Crystal, Space group, Method, Elastic stiffness coefficient c13 [GPa], Elastic stiffness coefficient c33 [GPa], Elastic stiffness coefficient c44 [GPa], VRH Poisson's ratio, v_L (polycrystal) [km s⁻¹], Shear sound speed (polycrystalline) [km s⁻¹]
tetragonal TiAg, "P4/mmm, no. 123", SG4, 102.5, 191.6, 77.53, 0.356, 4.751, 2.245
Cd3BeSe4, R3m, DFT-r2SCAN, 40.20, 109.1, 14.73, 0.367, 3.771, 1.728